Relaxed structures from a DFT study of an extra Cl atom in amorphous W2N

They can include metastable forms, forms that only their symmetry keeps from distorting, and reference structures, such as a clean host or a free molecule. Many lattices were held, and may come from another functional. Learned potentials proposed many of the starting structures, and made any amorphous part.

A cell of the glass with one added Cl atom (1 Cl, 36 N and 72 W atoms), relaxed in r2SCAN:
109
Lattice="11.2979 0.0015 0.185 0.0006 11.2636 0.0506 0.1836 0.0491 11.0177" pbc="T T T"
W 3.077 0.778 0.17
N 3.555 10.102 0.292
N 7.093 7.775 0.556
W 6.76 9.713 0.57
Cl 7.55 0.781 0.737
W 10.64 4.406 0.699
W 0.389 0.948 0.832
N 1.948 8.093 0.786
N 7.037 3.357 0.873
W 3.392 5.465 0.972
N 1.289 5.276 1.12
W 8.517 6.464 1.134
W 0.201 7.034 1.166
W 1.628 3.238 1.425
W 5.404 1.863 1.643
W 5.866 4.756 1.615
W 1.762 9.925 1.551
N 8.512 9.707 1.689
W 5.551 7.492 1.84
W 4.559 10.034 2.147
N 11.192 10.535 2.225
W 9.361 0.165 2.36
W 8.299 4.016 2.397
N 9.321 2.206 2.454
N 0.86 1.755 2.709
W 2.87 7.773 2.695
W 10.084 8.814 2.715
W 3.01 1.025 2.821
W 3.749 3.468 2.965
N 8.554 7.483 3.041
N 6.586 1.714 3.191
W 1.589 5.362 3.281
W 10.113 5.934 3.309
W 10.639 3.322 3.5
W 7.311 9.188 3.524
W 4.438 5.825 3.724
W 7.133 6.244 3.74
W 0.487 11.153 3.849
W 5.642 0.157 4.026
N 8.123 11.048 4.051
W 8.306 1.823 4.273
W 6.083 3.355 4.324
W 0.664 8.038 4.354
W 2.887 9.87 4.496
W 1.464 2.644 4.566
W 5.022 8.291 4.594
N 2.18 0.68 4.757
W 9.582 10.215 5.115
W 8.414 4.568 5.185
W 9.284 7.569 5.166
N 6.285 9.819 5.236
N 1 9.773 5.443
W 3.245 4.324 5.525
W 2.796 6.965 5.505
W 3.863 1.596 5.56
W 11.369 5.236 5.723
N 7.629 6.531 5.999
W 10.461 2.611 6.061
N 8.602 1.574 6.23
W 5.669 5.784 6.177
N 6.792 3.869 6.289
W 0.609 0.353 6.493
W 7.091 8.469 6.536
W 4.653 10.437 6.464
N 9.606 4.306 6.922
N 8.538 9.958 6.926
W 2.027 9.268 7.192
N 5.063 1.168 7.262
W 5.11 3.335 7.281
W 1.68 3.336 7.478
W 9.204 6.26 7.516
N 2.727 7.351 7.515
W 9.538 0.388 7.564
W 0.78 6.594 7.628
W 8.112 2.911 7.725
W 4.708 7.8 7.703
W 10.243 8.725 7.721
N 5.823 9.553 7.888
W 3.337 5.415 8.027
N 1.238 1.299 8.109
W 3.182 0.817 8.192
N 7.603 5.673 8.675
N 7.945 1.217 8.838
W 10.518 3.999 8.767
W 7.654 9.873 8.816
N 6.601 3.399 9.018
N 2.301 10.09 9.005
W 5.9 1.421 9.134
W 5.703 5.379 9.147
N 9.757 10.12 9.082
W 4.41 10.054 9.31
W 0.352 10.864 9.354
N 5.556 7.302 9.622
W 7.697 7.533 9.613
W 1.15 2.339 9.822
W 3.654 3.323 9.854
W 10.39 6.621 9.945
W 1.223 8.359 9.919
W 9.626 1.504 10.021
W 1.534 5.155 9.987
N 6.203 10.81 10.019
N 3.017 6.497 10.056
W 8.122 4.529 10.379
N 9.674 3.335 10.585
N 4.974 1.927 10.771
N 4.949 4.682 10.837
W 4.011 8.039 10.841
W 9.819 9.06 10.863
N 10.338 11.283 11.141

A cell of the glass after its guest was taken out (36 N and 72 W atoms), relaxed in r2SCAN:
108
Lattice="11.2979 0.0015 0.185 0.0006 11.2636 0.0506 0.1836 0.0491 11.0177" pbc="T T T"
W 3.132 0.798 0.2
N 3.52 10.113 0.296
N 7.094 7.8 0.565
W 6.729 9.739 0.636
W 10.659 4.468 0.728
W 0.402 0.941 0.819
N 7.079 3.208 0.84
N 1.962 8.061 0.774
W 3.415 5.439 0.963
N 1.315 5.281 1.118
W 8.522 6.476 1.144
W 0.212 7.045 1.189
W 1.639 3.227 1.405
W 5.915 4.742 1.549
W 1.72 9.879 1.539
W 5.501 1.874 1.593
N 8.424 9.804 1.701
W 5.538 7.494 1.834
W 4.523 10.062 2.161
N 11.173 10.534 2.209
W 9.373 0.208 2.321
N 9.254 2.182 2.382
W 8.298 3.995 2.371
N 0.852 1.753 2.7
W 2.874 7.769 2.698
W 10.066 8.803 2.673
W 2.954 0.967 2.842
W 3.812 3.376 2.898
N 8.532 7.502 3.027
N 6.662 1.631 3.13
W 1.603 5.326 3.278
W 10.107 5.921 3.317
W 10.623 3.279 3.465
W 7.304 9.208 3.556
W 4.447 5.792 3.679
W 7.127 6.245 3.729
W 0.459 11.161 3.836
W 5.614 0.182 4.014
N 8.209 11.03 4.085
W 8.324 1.811 4.278
W 6.107 3.317 4.288
W 0.646 8.039 4.306
W 1.48 2.663 4.536
W 2.838 9.854 4.538
W 5.01 8.298 4.597
N 2.135 0.669 4.801
W 8.392 4.548 5.174
W 9.279 7.577 5.162
N 6.26 9.867 5.235
W 9.617 10.182 5.166
W 3.865 1.557 5.546
W 3.278 4.292 5.487
W 2.795 6.938 5.472
N 0.913 9.756 5.457
W 11.344 5.212 5.723
N 7.623 6.548 6.01
W 10.468 2.592 6.052
N 8.601 1.575 6.242
W 5.673 5.776 6.157
N 6.795 3.85 6.288
W 0.621 0.375 6.497
W 7.064 8.49 6.539
W 4.641 10.42 6.492
N 9.599 4.297 6.899
N 8.522 9.963 6.959
W 1.988 9.254 7.207
N 5.068 1.148 7.269
W 5.127 3.3 7.254
W 1.659 3.351 7.462
W 9.196 6.272 7.505
N 2.729 7.346 7.475
W 9.531 0.404 7.607
W 0.772 6.611 7.61
W 4.704 7.808 7.713
W 8.145 2.857 7.775
W 10.213 8.722 7.754
N 5.832 9.568 7.921
W 3.34 5.419 7.996
N 1.238 1.309 8.124
W 3.194 0.834 8.211
W 10.53 4.045 8.746
N 7.62 5.683 8.677
N 7.964 1.195 8.933
W 7.647 9.899 8.868
N 6.622 3.418 9.036
N 2.305 10.104 8.997
W 5.717 5.379 9.115
N 9.743 10.128 9.105
W 5.932 1.434 9.156
W 4.437 10.098 9.344
W 0.336 10.848 9.379
N 5.556 7.3 9.623
W 7.69 7.54 9.63
W 1.149 2.357 9.82
W 3.649 3.327 9.822
W 1.219 8.393 9.917
W 1.549 5.174 9.969
N 3.036 6.5 10.033
W 10.404 6.652 9.955
W 9.613 1.569 10.075
N 6.239 10.861 10.117
W 8.123 4.494 10.376
N 9.75 3.383 10.598
N 4.96 1.994 10.756
N 4.959 4.683 10.805
W 4.01 8.048 10.834
W 9.81 9.047 10.878
N 10.247 0.081 11.137

A cell of the glass after its guest was taken out (36 N and 72 W atoms), relaxed in r2SCAN:
108
Lattice="11.2979 0.0015 0.185 0.0006 11.2636 0.0506 0.1836 0.0491 11.0177" pbc="T T T"
W 3.062 0.791 0.206
N 3.481 10.064 0.237
N 7.117 7.83 0.569
W 6.752 9.837 0.584
N 7.27 3.129 0.73
W 10.679 4.436 0.748
N 1.971 8.057 0.692
W 3.452 5.377 0.958
N 1.328 5.227 1.125
W 8.552 6.502 1.146
W 10.784 1.228 1.246
W 0.222 7.112 1.165
W 5.813 1.544 1.337
W 1.672 9.906 1.417
W 1.656 3.103 1.477
W 5.953 4.6 1.512
N 8.497 9.797 1.677
W 5.576 7.404 1.76
W 4.512 9.952 2.053
N 11.131 10.672 2.09
W 8.071 0.433 2.169
W 8.358 4.066 2.331
N 9.275 2.096 2.499
W 2.888 7.74 2.622
N 0.76 1.729 2.737
W 10.16 8.921 2.651
W 3.063 0.877 2.804
W 3.875 3.288 2.899
N 8.641 7.555 3.067
N 6.667 1.622 3.239
W 1.669 5.312 3.254
W 10.171 5.974 3.35
W 10.628 3.31 3.485
W 4.505 5.732 3.648
W 7.486 9.311 3.586
W 7.195 6.245 3.668
W 0.551 11.124 3.679
W 5.496 0.164 3.939
W 0.723 8.003 4.195
N 8.685 11.031 4.177
W 6.179 3.362 4.335
W 8.413 1.925 4.417
W 1.482 2.648 4.54
W 5.085 8.317 4.505
W 2.795 9.797 4.522
N 2.198 0.668 4.745
W 8.454 4.569 5.205
W 9.314 7.524 5.204
N 6.3 9.961 5.176
W 9.95 10.074 5.318
W 2.835 6.925 5.445
N 0.823 9.8 5.438
W 3.316 4.274 5.479
W 0.141 5.194 5.512
W 3.838 1.623 5.594
N 7.628 6.575 6.043
W 5.687 5.854 6.133
W 10.489 2.63 6.171
N 8.601 1.551 6.333
N 6.811 3.946 6.33
W 4.632 10.45 6.449
W 0.801 0.496 6.467
W 7.079 8.544 6.488
N 9.673 4.319 6.942
N 8.56 9.947 6.908
W 1.95 9.238 7.163
N 5.023 1.192 7.254
W 5.189 3.345 7.313
W 9.643 0.312 7.496
W 1.644 3.311 7.482
N 2.72 7.322 7.454
W 9.079 6.145 7.618
W 0.767 6.606 7.617
W 4.677 7.878 7.648
W 8.136 2.876 7.838
W 10.072 8.582 7.826
N 5.857 9.627 7.855
W 3.382 5.405 8
W 3.165 0.838 8.243
N 1.196 1.359 8.22
N 7.484 5.787 8.806
W 7.645 10.087 8.818
N 8.018 1.099 8.911
W 10.504 4.019 8.88
N 2.325 10.133 8.93
N 9.796 10.17 9.012
W 5.932 1.473 9.143
N 6.623 3.483 9.052
W 4.422 10.07 9.303
W 0.374 10.903 9.343
W 5.612 5.484 9.374
N 5.614 7.47 9.463
W 7.771 7.658 9.652
W 3.578 3.243 9.823
W 1.191 8.496 9.846
W 1.038 2.335 9.996
W 1.56 5.147 9.978
N 3.206 6.349 10.022
W 10.424 6.615 10.016
N 6.135 10.859 10.063
W 8.193 4.491 10.281
N 10.192 0.158 10.805
W 8.579 1.581 10.768
N 4.897 1.95 10.77
N 10.264 2.797 10.754
W 4.037 7.983 10.8
W 9.809 9.246 10.807
N 4.93 4.409 10.877

A cell of the glass with one added Cl atom (1 Cl, 36 N and 72 W atoms), relaxed in r2SCAN:
109
Lattice="11.2979 0.0015 0.185 0.0006 11.2636 0.0506 0.1836 0.0491 11.0177" pbc="T T T"
W 3.149 0.797 0.175
N 3.467 10.068 0.178
W 8.767 2.002 0.294
N 7.357 0.569 0.529
W 6.751 9.894 0.507
N 7.09 7.875 0.558
N 1.986 7.987 0.645
W 10.617 4.37 0.732
N 7.237 3.264 0.785
W 3.449 5.352 0.915
N 1.294 5.176 1.05
W 0.257 7.037 1.148
W 8.484 6.482 1.151
W 1.616 3.119 1.441
W 1.692 9.834 1.381
W 10.842 1.159 1.472
W 5.77 1.519 1.518
W 5.916 4.598 1.53
N 8.514 9.76 1.649
W 5.597 7.395 1.765
W 4.508 9.98 1.984
N 11.119 10.547 1.975
W 8.152 0.361 2.36
W 8.349 4.047 2.424
N 9.301 2.073 2.551
W 2.921 7.73 2.57
W 10.161 8.833 2.59
W 2.977 0.896 2.75
N 0.834 1.7 2.798
W 3.865 3.294 2.904
N 8.66 7.524 3.136
W 1.693 5.327 3.171
W 10.15 5.942 3.325
N 6.777 1.59 3.392
W 10.63 3.33 3.565
W 4.493 5.764 3.613
W 7.549 9.3 3.603
W 0.573 11.015 3.639
W 7.196 6.246 3.679
W 5.449 0.179 3.907
W 0.738 7.941 4.127
W 6.108 3.314 4.323
N 8.79 10.973 4.266
W 5.109 8.369 4.432
W 8.477 1.871 4.532
W 2.821 9.8 4.455
W 1.458 2.638 4.584
N 2.127 0.617 4.732
N 6.349 9.999 5.15
W 8.638 4.594 5.277
W 9.465 7.434 5.273
W 3.244 4.332 5.381
W 0.276 5.182 5.407
W 2.854 6.987 5.398
N 0.86 9.719 5.372
W 10.051 9.956 5.368
W 3.768 1.569 5.509
W 5.626 5.952 6.044
N 7.655 6.567 5.966
N 6.577 4.196 6.114
W 10.472 2.708 6.313
W 0.8 0.547 6.416
N 8.699 1.377 6.404
W 7.094 8.505 6.394
W 4.642 10.433 6.388
N 8.637 9.815 6.95
W 7.629 2.841 7.148
W 1.96 9.238 7.077
N 4.925 1.173 7.161
W 4.973 3.395 7.201
N 9.176 4.076 7.317
N 2.705 7.335 7.43
W 9.757 0.15 7.539
W 1.716 3.265 7.479
W 0.74 6.665 7.506
W 9.123 6.149 7.591
W 4.657 7.868 7.614
N 5.863 9.543 7.749
W 3.365 5.431 7.962
W 10.178 8.637 7.979
W 3.14 0.776 8.224
N 1.229 1.349 8.19
W 10.774 4.253 8.648
N 6.482 3.485 8.748
N 7.506 5.81 8.727
W 7.623 9.893 8.735
N 2.312 10.093 8.875
W 5.731 1.538 8.973
Cl 8.29 1.493 9.111
W 4.458 10.04 9.24
W 5.593 5.398 9.285
N 9.735 10.26 9.278
W 0.396 10.921 9.256
N 5.614 7.408 9.45
W 7.718 7.653 9.644
W 3.666 3.195 9.763
W 1.255 8.492 9.81
N 6.181 10.867 9.829
W 1.589 5.098 9.945
W 1.154 2.249 10.039
N 3.223 6.331 9.97
W 10.439 6.713 10.022
N 9.764 3.538 10.226
W 8.21 4.817 10.347
N 10.731 1.025 10.574
N 4.99 1.84 10.784
N 4.964 4.38 10.838
W 4.039 7.986 10.751
W 9.888 9.011 10.855

A cell of the glass after its guest was taken out (36 N and 72 W atoms), relaxed in r2SCAN:
108
Lattice="11.2979 0.0015 0.185 0.0006 11.2636 0.0506 0.1836 0.0491 11.0177" pbc="T T T"
W 3.148 0.792 0.187
N 3.45 10.066 0.187
N 7.439 0.563 0.328
W 8.788 2.006 0.327
N 7.072 7.853 0.55
W 6.766 9.901 0.531
N 1.967 7.998 0.644
W 10.599 4.356 0.67
N 7.208 3.244 0.811
W 3.451 5.356 0.914
N 1.286 5.168 1.047
W 8.492 6.474 1.142
W 0.246 7.032 1.14
W 10.893 1.162 1.422
W 1.638 3.12 1.445
W 1.685 9.829 1.407
W 5.839 1.489 1.467
W 5.903 4.587 1.564
N 8.532 9.731 1.63
W 5.591 7.401 1.776
W 4.507 9.963 1.997
N 11.116 10.556 2.004
W 8.104 0.311 2.304
N 9.27 2.051 2.417
W 8.354 4.07 2.401
W 2.911 7.727 2.577
W 10.166 8.833 2.601
W 3.009 0.882 2.762
N 0.827 1.711 2.796
W 3.876 3.287 2.918
N 8.658 7.517 3.129
W 1.7 5.321 3.172
W 10.163 5.943 3.33
N 6.769 1.591 3.36
W 10.621 3.308 3.505
W 4.487 5.748 3.63
W 7.555 9.293 3.616
W 7.196 6.238 3.692
W 0.567 11.051 3.656
W 5.462 0.175 3.906
W 0.741 7.966 4.134
N 8.769 10.988 4.229
W 6.131 3.308 4.358
W 8.493 1.881 4.463
W 5.103 8.36 4.453
W 2.814 9.8 4.481
W 1.463 2.651 4.574
N 2.145 0.642 4.756
N 6.347 9.982 5.16
W 8.634 4.593 5.255
W 9.457 7.459 5.258
W 3.273 4.317 5.428
W 0.28 5.177 5.4
W 2.845 6.964 5.4
N 0.838 9.751 5.39
W 10.031 9.991 5.377
W 3.791 1.586 5.547
N 7.651 6.576 5.965
W 5.644 5.916 6.08
N 6.639 4.152 6.168
N 8.739 1.374 6.321
W 10.468 2.72 6.3
W 0.793 0.568 6.438
W 7.126 8.516 6.44
W 4.645 10.447 6.394
N 8.643 9.877 6.96
W 1.928 9.234 7.095
N 4.996 1.174 7.205
W 7.711 2.76 7.191
W 5.054 3.371 7.264
N 9.147 4.089 7.289
N 2.694 7.327 7.424
W 1.705 3.297 7.476
W 0.725 6.685 7.521
W 9.678 0.231 7.585
W 9.118 6.17 7.585
W 4.649 7.87 7.585
N 5.847 9.546 7.759
W 3.364 5.432 7.974
W 10.123 8.667 7.995
W 3.177 0.821 8.24
N 1.247 1.363 8.188
W 10.73 4.215 8.63
N 7.494 5.792 8.711
W 7.601 9.959 8.743
N 6.623 3.341 8.85
N 2.295 10.115 8.871
W 5.802 1.474 9.06
W 4.417 10.027 9.234
W 0.37 10.945 9.24
W 5.607 5.43 9.286
N 9.69 10.324 9.32
N 5.598 7.417 9.448
W 7.723 7.65 9.634
W 3.673 3.224 9.785
W 1.213 8.505 9.804
N 6.148 10.848 9.847
W 1.574 5.096 9.942
W 1.153 2.256 10.03
N 3.205 6.335 9.986
W 10.419 6.67 10.01
N 9.672 3.472 10.157
W 8.161 4.766 10.311
N 10.701 1.076 10.508
N 4.978 1.873 10.788
N 4.982 4.401 10.844
W 4.028 7.988 10.764
W 9.883 9.003 10.842

A cell of the glass with one added Cl atom (1 Cl, 36 N and 72 W atoms), relaxed in r2SCAN:
109
Lattice="11.2979 0.0015 0.185 0.0006 11.2636 0.0506 0.1836 0.0491 11.0177" pbc="T T T"
N 3.529 10.03 0.148
W 3.216 0.746 0.2
N 7.284 0.659 0.526
W 6.742 9.845 0.54
N 7.133 7.86 0.576
W 10.575 4.302 0.714
N 1.946 8.102 0.675
N 7.153 3.175 0.761
W 3.428 5.398 0.94
N 1.253 5.191 1.062
W 8.53 6.476 1.124
W 0.26 7.054 1.147
W 10.792 1.385 1.199
W 1.448 9.962 1.229
W 5.717 1.562 1.538
W 1.639 3.163 1.488
W 5.889 4.607 1.522
W 5.569 7.39 1.747
N 8.408 9.826 1.734
W 4.453 9.929 2.006
N 10.893 10.716 2.06
W 8.351 3.962 2.312
W 8.024 0.448 2.366
W 2.897 7.759 2.535
N 0.775 1.68 2.644
W 10.121 8.891 2.57
N 9.256 2.001 2.679
W 3.064 0.848 2.784
W 3.846 3.333 2.919
N 8.633 7.532 3.096
W 1.689 5.343 3.177
W 10.148 5.931 3.293
N 6.709 1.635 3.46
W 10.627 3.292 3.488
W 7.219 6.167 3.627
W 7.549 9.331 3.632
W 0.529 11.028 3.582
W 4.501 5.756 3.663
W 5.435 0.142 3.926
W 0.722 7.996 4.097
N 8.727 11.01 4.314
W 6.095 3.315 4.426
W 5.116 8.345 4.45
W 1.466 2.625 4.502
W 2.796 9.813 4.465
W 8.442 1.859 4.628
N 2.136 0.638 4.72
W 8.592 4.548 5.201
W 9.432 7.49 5.178
N 6.339 9.941 5.182
W 0.276 5.149 5.33
W 2.825 6.961 5.376
N 0.814 9.771 5.354
W 10.023 10.02 5.414
W 3.249 4.311 5.466
W 3.752 1.646 5.577
N 7.659 6.56 5.904
W 5.676 5.913 6.082
W 10.544 2.62 6.245
N 6.745 4.126 6.257
W 0.789 0.49 6.403
W 4.629 10.445 6.362
N 8.787 1.392 6.481
W 7.189 8.507 6.466
N 8.727 9.914 7.023
N 9.425 4.233 7.128
W 1.986 9.212 7.063
N 5.022 1.172 7.201
W 5.146 3.356 7.24
N 2.724 7.318 7.409
W 7.981 2.913 7.506
W 1.663 3.287 7.476
W 9.159 6.226 7.516
W 0.747 6.582 7.504
W 4.691 7.836 7.557
N 5.854 9.551 7.714
W 9.522 0.217 7.92
W 3.374 5.404 7.961
W 10.158 8.617 8.029
W 3.194 0.776 8.155
N 1.23 1.264 8.179
N 7.509 5.759 8.63
W 10.568 3.975 8.804
W 7.58 9.88 8.777
N 7.901 1.31 8.867
N 6.517 3.454 8.912
N 2.418 9.957 8.86
W 5.85 1.456 9.053
W 4.479 10.016 9.189
W 0.529 10.624 9.152
W 5.61 5.452 9.255
N 5.604 7.436 9.447
W 7.729 7.581 9.621
W 1.269 8.202 9.724
W 3.628 3.235 9.791
N 6.153 10.804 9.914
W 1.247 2.21 9.958
W 1.534 5.129 9.951
N 3.09 6.419 9.994
W 10.382 6.453 9.956
W 8.044 4.653 10.296
N 10.54 2.68 10.488
Cl 9.895 11.252 10.48
W 8.601 2.162 10.597
N 4.975 1.901 10.756
N 4.932 4.481 10.819
W 4.032 8.009 10.765
W 9.934 8.846 10.832
N 1.299 0.385 10.933

A cell of the glass after its guest was taken out (36 N and 72 W atoms), relaxed in r2SCAN:
108
Lattice="11.2979 0.0015 0.185 0.0006 11.2636 0.0506 0.1836 0.0491 11.0177" pbc="T T T"
W 3.225 0.759 0.208
N 3.489 10.027 0.159
N 7.247 0.58 0.53
W 6.762 9.817 0.538
N 7.146 7.823 0.564
N 7.178 3.123 0.735
W 10.608 4.284 0.657
N 1.95 8.055 0.67
W 3.43 5.392 0.92
W 10.784 1.288 1.127
N 1.249 5.202 1.055
W 8.529 6.449 1.107
W 0.21 7.069 1.102
W 1.458 9.919 1.209
W 5.718 1.572 1.512
W 1.626 3.156 1.501
W 5.905 4.568 1.516
N 8.501 9.841 1.654
W 5.569 7.404 1.76
W 4.415 9.933 2.032
N 10.946 10.675 2.075
W 8.204 0.513 2.264
W 8.374 3.956 2.289
N 0.844 1.633 2.632
W 2.896 7.755 2.553
W 10.132 8.879 2.6
N 9.366 2.035 2.711
W 3.027 0.844 2.786
W 3.854 3.315 2.927
N 8.63 7.526 3.052
W 1.699 5.341 3.17
W 10.164 5.941 3.279
N 6.78 1.593 3.388
W 10.668 3.336 3.512
W 7.215 6.174 3.618
W 7.498 9.316 3.556
W 0.537 11.018 3.611
W 4.509 5.758 3.652
W 5.461 0.174 3.916
W 0.724 7.993 4.116
N 8.735 10.991 4.213
W 6.146 3.295 4.381
W 1.483 2.609 4.504
W 5.115 8.361 4.458
W 2.801 9.814 4.5
W 8.456 1.855 4.614
N 2.134 0.63 4.771
W 8.571 4.545 5.195
W 9.421 7.483 5.172
N 6.363 9.957 5.164
W 3.28 4.29 5.449
W 0.284 5.175 5.357
W 2.823 6.96 5.391
N 0.795 9.762 5.384
W 9.994 10.034 5.384
W 3.789 1.604 5.561
N 7.657 6.578 5.927
W 5.675 5.915 6.076
W 10.554 2.648 6.238
N 6.744 4.114 6.254
W 0.75 0.494 6.434
W 4.638 10.432 6.368
N 8.772 1.418 6.481
W 7.19 8.531 6.475
N 8.728 9.907 7.025
N 9.43 4.252 7.101
W 1.968 9.247 7.105
N 5.009 1.164 7.208
W 5.156 3.333 7.239
N 2.699 7.328 7.415
W 7.991 2.922 7.527
W 1.591 3.328 7.468
W 9.164 6.239 7.541
W 0.732 6.599 7.548
W 4.672 7.838 7.57
N 5.835 9.547 7.749
W 9.493 0.203 7.944
W 3.377 5.404 7.948
W 10.105 8.623 8.037
W 3.16 0.796 8.154
N 1.185 1.304 8.189
N 7.52 5.748 8.664
W 10.519 3.965 8.822
W 7.574 9.924 8.814
N 7.92 1.247 8.877
N 6.541 3.438 8.936
N 2.312 10.062 8.884
W 5.866 1.44 9.047
W 4.409 10.03 9.191
W 5.621 5.444 9.263
W 0.357 10.702 9.334
N 5.601 7.42 9.443
W 7.712 7.584 9.633
W 1.233 8.294 9.74
W 3.64 3.25 9.77
W 1.533 5.151 9.934
N 6.09 10.777 9.937
W 1.271 2.234 9.962
N 3.125 6.39 9.989
W 10.348 6.538 10.016
W 8.075 4.533 10.284
N 10.556 2.607 10.469
W 8.654 1.984 10.614
N 4.969 1.912 10.746
N 4.944 4.462 10.831
W 4.025 8 10.764
W 9.929 9.193 10.795
N 1.269 0.398 10.948

A cell of the glass with one added Cl atom (1 Cl, 36 N and 72 W atoms), relaxed in r2SCAN:
109
Lattice="11.2979 0.0015 0.185 0.0006 11.2636 0.0506 0.1836 0.0491 11.0177" pbc="T T T"
W 3.019 0.757 0.109
N 3.504 10.028 0.139
N 7.293 0.622 0.602
N 7.165 7.857 0.607
W 6.774 9.86 0.605
N 7.231 3.223 0.717
W 10.68 4.34 0.692
N 2.01 8.039 0.701
W 3.464 5.327 0.987
W 11.008 1.233 1.116
N 1.302 5.147 1.129
W 8.579 6.482 1.163
W 0.284 7.045 1.2
W 1.595 9.909 1.287
W 1.7 3.083 1.404
W 5.943 4.575 1.581
W 5.719 1.559 1.706
N 8.519 9.82 1.742
W 5.625 7.385 1.777
W 4.433 9.869 1.966
N 11.061 10.642 2.006
W 8.405 3.984 2.318
W 8.022 0.4 2.44
N 9.328 1.994 2.423
W 2.914 7.697 2.562
W 10.197 8.867 2.623
W 2.997 0.912 2.699
N 0.796 1.67 2.704
W 3.885 3.3 3.117
N 8.69 7.516 3.142
W 1.734 5.312 3.226
W 10.179 5.918 3.33
W 10.666 3.263 3.438
N 6.696 1.537 3.64
W 0.501 11.014 3.62
W 4.528 5.742 3.678
W 7.226 6.222 3.672
W 7.667 9.314 3.694
W 5.428 11.181 3.859
W 0.74 7.959 4.199
W 6.446 3.508 4.259
N 8.838 11.069 4.321
W 5.151 8.297 4.441
W 2.784 9.768 4.39
W 8.615 2.003 4.489
W 1.417 2.589 4.551
N 2.06 0.568 4.655
N 4.641 2.867 5.097
W 9.439 7.513 5.227
N 6.397 9.828 5.197
W 8.729 4.655 5.275
W 0.292 5.207 5.387
W 2.939 6.999 5.431
N 0.845 9.74 5.412
W 3.165 4.308 5.524
W 10.042 10.022 5.451
W 3.629 1.211 5.622
N 7.7 6.503 6.02
W 5.71 5.837 6.134
W 10.591 2.748 6.279
N 6.774 3.993 6.258
N 8.737 1.629 6.431
W 4.706 10.237 6.373
W 0.714 0.465 6.469
W 7.222 8.461 6.558
Cl 6.169 0.907 6.712
W 1.956 9.184 7.084
N 8.697 10.001 7.063
W 5.015 3.231 7.207
N 9.455 4.298 7.219
W 1.729 3.293 7.511
N 2.75 7.322 7.454
W 9.227 6.298 7.61
W 0.776 6.611 7.573
W 9.638 0.406 7.749
W 4.736 7.776 7.681
W 8.106 2.982 7.791
N 5.918 9.464 7.856
W 3.365 5.415 8.002
W 10.204 8.771 8.051
W 3.187 0.809 8.18
N 1.241 1.275 8.192
N 7.608 5.686 8.717
N 6.405 3.348 8.779
W 7.663 9.943 8.848
W 10.537 3.996 8.926
N 2.315 10.018 8.863
N 7.98 1.327 9.019
W 5.68 5.333 9.194
W 4.465 10.082 9.192
W 5.743 1.459 9.274
N 9.789 10.412 9.431
W 0.521 10.876 9.409
N 5.66 7.293 9.554
W 7.787 7.607 9.649
W 3.635 3.256 9.821
W 1.291 8.35 9.845
W 1.123 2.297 9.91
W 1.582 5.151 9.98
N 3.144 6.399 10.047
W 10.46 6.63 10.032
N 6.165 10.797 9.997
W 8.193 4.711 10.4
W 8.612 2.053 10.688
N 10.494 2.642 10.688
N 5.001 4.503 10.842
W 4.081 7.983 10.758
N 4.938 1.866 10.922
W 9.94 9.044 10.895

A cell of the glass after its guest was taken out (36 N and 72 W atoms), relaxed in r2SCAN:
108
Lattice="11.2979 0.0015 0.185 0.0006 11.2636 0.0506 0.1836 0.0491 11.0177" pbc="T T T"
W 2.948 0.737 0.069
N 3.505 10.019 0.107
N 7.354 0.613 0.532
N 7.155 7.863 0.602
W 6.782 9.87 0.606
N 7.235 3.18 0.712
W 10.67 4.352 0.737
N 1.998 8.026 0.711
W 3.447 5.351 1.014
W 11.038 1.246 1.102
N 1.301 5.147 1.131
W 8.541 6.455 1.183
W 0.273 7.032 1.243
W 1.569 9.915 1.24
W 1.705 3.082 1.379
W 5.968 4.593 1.577
W 5.783 1.567 1.657
N 8.526 9.815 1.74
W 5.625 7.417 1.792
W 4.402 9.889 1.965
N 11.067 10.649 2.015
W 8.409 3.947 2.311
W 8.048 0.411 2.393
N 9.347 1.977 2.437
W 2.904 7.728 2.58
W 10.191 8.868 2.643
W 2.982 0.917 2.663
N 0.833 1.661 2.692
W 3.899 3.284 3.121
W 1.718 5.302 3.238
N 8.693 7.521 3.166
W 10.158 5.903 3.361
W 10.67 3.242 3.458
N 6.72 1.552 3.616
W 0.514 11.019 3.628
W 4.523 5.761 3.656
W 7.23 6.224 3.692
W 7.641 9.317 3.691
W 5.483 11.227 3.88
W 0.729 7.95 4.18
W 6.485 3.53 4.28
N 8.855 11.044 4.288
W 8.616 1.962 4.506
W 5.163 8.309 4.475
W 2.832 9.77 4.5
N 2.08 0.541 4.637
W 1.418 2.564 4.55
N 4.706 2.929 5.104
N 6.42 9.895 5.224
W 8.743 4.614 5.293
W 9.451 7.522 5.257
W 0.29 5.127 5.396
W 2.92 6.995 5.424
N 0.837 9.737 5.407
W 3.694 1.28 5.496
W 3.17 4.334 5.51
W 10.048 10.029 5.457
N 7.706 6.528 6.012
W 5.709 5.886 6.129
W 10.546 2.66 6.312
N 6.767 4.051 6.295
W 4.711 10.338 6.338
N 8.64 1.508 6.428
W 0.781 0.47 6.493
W 7.215 8.488 6.558
W 1.842 9.086 7.118
N 8.722 9.981 7.076
N 9.398 4.228 7.243
W 5.01 3.331 7.295
N 2.773 7.295 7.434
W 1.738 3.323 7.477
W 9.198 6.258 7.618
W 0.771 6.572 7.561
W 7.986 2.907 7.703
W 4.735 7.817 7.673
W 9.666 0.375 7.779
N 5.887 9.523 7.838
W 3.475 1.089 7.988
W 3.406 5.41 8.031
W 10.192 8.751 8.087
N 1.483 1.207 8.185
N 7.558 5.742 8.743
W 7.601 9.996 8.821
N 7.9 1.227 8.93
N 6.4 3.396 8.864
W 10.541 3.995 8.919
N 2.262 9.774 8.929
W 4.338 10.19 9.091
W 5.781 1.428 9.326
W 5.645 5.409 9.309
W 0.599 10.829 9.386
N 5.648 7.39 9.539
N 9.851 10.412 9.458
W 7.787 7.652 9.649
W 1.086 2.27 9.838
W 3.603 3.271 9.922
W 1.258 8.194 9.865
W 1.56 5.16 9.979
N 3.133 6.433 10.03
N 6.075 10.767 10.019
W 10.403 6.589 10.052
W 8.143 4.685 10.37
W 8.629 2.068 10.568
N 10.503 2.676 10.686
W 4.086 8.014 10.757
N 4.903 1.866 10.933
N 4.968 4.476 10.9
W 9.965 9.021 10.897
